DFT results

According to DD-PBE0 on HSE06 geometries, the Ti-O pair ($\mathrm{Ti_{In}}$–$\mathrm{O_{i}}$) in bixbyite indium oxide (space group Ia$\bar{3}$, #206) (charge +2, spin 1/2, on the In site with 6 O at a mean 2.19 Å, about C1 symmetry, nucleus: In with 6 O at 2.13 to 2.24 Å, 4.94 Å from the atom with the most spin) (remark: the isotropic part lacks core polarization) has an isotropic part of the ¹¹⁵In hyperfine interaction of -5.18 MHz and an anisotropic ¹¹⁵In hyperfine interaction constant b (A∥ = a + 2b) of 0.47 MHz.